DFT results

Q: What does HISS give for CoRuPt2Ni3 (Imm2) (remark: doubtful: it includes the strain energy of another functional's geometry)?
A: The ΔE$_{mix}$ vs. Imm2 CoPt$_{3}$Ni$_{3}$ and Imm2 CoRu$_{3}$Ni$_{3}$ is -18.53 meV atom⁻¹.